DFT results

GGA-PBEsol run on monoclinic Ti2TaCu3 (P2/m) finished: density = 9.254 g/cm³, mean distance to the nearest neighbour = 2.641 Å, lattice constant a = 4.649 Å, lattice constant b = 2.762 Å, lattice constant c = 6.533 Å, β of the conventional cell = 90.93 °